Computed values

ωB97M-V/SMD//B3LYP-D4 run on OH⁻ attack on a SiF3-OSiH3 cluster representing SiO2 with Si–O bond rupture in aqueous medium, associative path, 1 extra explicit water, 1 M etchant (remark: this method missed its lab check; no saddle was found, so a constrained structure stands in for it; with so few waters the separated reactants lie too high, so the etchant seems too reactive) finished: Gibbs energy of the first transition state relative to the separated reactants (Si-O forms and H transfer, 25 °C) = 28.4 kJ/mol
ωB97M-V/C-PCM//B3LYP-D4 run on the aqueous cleavage of the Ge-O bond of Ge(GeH3)3-OGeH3 (a cluster model of germanium's native oxide) by HF with H3O⁺, 3 further explicit waters, etchant at 1 mol/L, its parts already together, associative path (remark: this method missed its lab check) finished: Gibbs energy of the first transition state relative to the separated reactants (Ge-F forms and H transfer, 25 °C) = 17.6 kJ/mol, Gibbs energy of the intermediate relative to the separated reactants (adduct, 25 °C) = 14.0 kJ/mol, Gibbs energy of the product complex relative to the separated reactants (25 °C) = 12.9 kJ/mol
LC-ωPBE-D3(BJ)/SMD//B3LYP-D4 run on oxidation of the Si-H bond of SiH2(NH2)-H (H-rich nitride or polysilazane cluster model) by H2O2(aq), 1 M etchant, +3 explicit H2O, multi-step oxidation (remark: this method missed its lab check; no saddle was found, so a constrained structure stands in for it) finished: Gibbs energy of the first transition state relative to the separated reactants (Si-O forms, 25 °C) = 67.8 kJ/mol
ωB97M-V/C-PCM//B3LYP-D4 run on breaking of the Si-O bond of Si(OH)3-OH by acid hydrolysis with H3O⁺ as the aqueous etchant, associative path, 1 extra explicit water, 1 M etchant (remark: this method missed its lab check; in ωB97M-V/SMD it lies below a neighboring minimum, so is no barrier from that side; with so few waters the separated reactants lie too high, so the etchant seems too reactive) finished: Gibbs energy of the first transition state relative to the separated reactants (Si-O forms and H transfer, 25 °C) = 48.5 kJ/mol, Gibbs energy of the second transition state relative to the separated reactants (Si-O breaks and H transfer, 25 °C) = 47.0 kJ/mol
ωB97M-V/C-PCM//B3LYP-D4 run on Si-C bond oxidation of Si(OH)2F-CH2SiH3 (cluster model for SiC or SiCO) by aqueous peroxyacetic acid, 1 M etchant, +3 explicit H2O, multi-step oxidation (remark: this method missed its lab check; in ωB97M-V/SMD it lies below a neighboring minimum, so is no barrier from that side) finished: Gibbs energy of the first transition state relative to the separated reactants (Si-O forms and H transfer, 25 °C) = 72.5 kJ/mol
ωB97M-V/SMD//B3LYP-D4 run on HF2⁻-induced cleavage of the Si-C bond of SiF3-CH2Cl in water (cluster model of an as-deposited or plasma-treated low-k film), 1 M etchant, 3 more waters treated explicitly, associative channel (remark: this method missed its lab check; no saddle was found, so a constrained structure stands in for it) finished: Gibbs energy of the first transition state relative to the separated reactants (Si-F forms, 25 °C) = 28.2 kJ/mol
LC-ωPBE-D3(BJ)/SMD//B3LYP-D4 run on H2PO4⁻ attack on a Ga(OH)2(H2O)-NHGa(OH)2(H2O) cluster representing GaN with Ga–N bond rupture in aqueous medium, 1 M etchant, 3 more waters treated explicitly, bond from the metal to the incoming group forms first (remark: this method missed its lab check; includes the metal's uptake of water; the metal may hold too few waters; forms with a further bridge, which can be much lower, were left out) finished: Gibbs energy of the first transition state relative to the separated reactants (Ga-O forms, 25 °C) = -2.2 kJ/mol
r2SCAN-D4/SMD//B3LYP-D4 run on the aqueous cleavage of the Si-N bond of SiF3-NHSiH3 (a cluster model of silicon nitride) by HF2⁻, 1 further explicit water, etchant at 1 mol/L, associative path (remark: this method missed its lab check; the vibrations don't confirm a saddle; with so few waters the separated reactants lie too high, so the etchant seems too reactive) finished: Gibbs energy of the first transition state relative to the separated reactants (Si-F forms, 25 °C) = 19.9 kJ/mol
ωB97M-V/C-PCM//B3LYP-D4 run on hydrolysis of the Ge-Ge bond in Ge(GeH3)(OH)F-GeH3 (a cluster model of germanium) in aqueous solution, in neat water with 3 additional explicit waters, associative route (remark: this method missed its lab check; in ωB97M-V/SMD it lies below a neighboring minimum, so is no barrier from that side) finished: Gibbs energy of the first transition state relative to the separated reactants (Ge-O forms and 2 H transfers, 25 °C) = 67.0 kJ/mol, Gibbs energy of the third transition state relative to the separated reactants (H transfer, 25 °C) = 135.8 kJ/mol
ωB97M-V/SMD//B3LYP-D4 run on cleavage of the Si–Ge bond by aqueous F⁻ in the Si(GeH3)(OH)F-GeH3 cluster model of SiGe, 1 M etchant, 3 more waters treated explicitly, associative channel (remark: this method missed its lab check; in ωB97M-V/SMD it lies below a neighboring minimum, so is no barrier from that side) finished: Gibbs energy of the first transition state relative to the separated reactants (Si-F forms, 25 °C) = 16.2 kJ/mol
PBE0-D3(BJ)/SMD//B3LYP-D4 run on the aqueous oxidation of the Si-Si bond of SiF3-SiH3 (a cluster model of silicon) by ClO⁻, 3 further explicit waters, etchant at 1 mol/L, multistep oxidation (remark: this method missed its lab check; no saddle was found, so a constrained structure stands in for it) finished: Gibbs energy of the first transition state relative to the separated reactants (Si-O forms and H transfer, 25 °C) = 44.2 kJ/mol
PBE0-D3(BJ)/SMD//B3LYP-D4 run on oxidative attack of HO2⁻ on the Si–Si bond of the Si(SiH3)F2–SiH3 cluster model of Si in water, 1 M etchant, +2 explicit H2O, multi-step oxidation (remark: this method missed its lab check; in ωB97M-V/SMD it lies below a neighboring minimum, so is no barrier from that side) finished: Gibbs energy of the first transition state relative to the separated reactants (Si-O forms, 25 °C) = 26.4 kJ/mol